Calculations on CrMgRbF₇ (space group Cmcm) with r2SCAN yield a net spin moment of 0.20 Bohr magnetons per atom.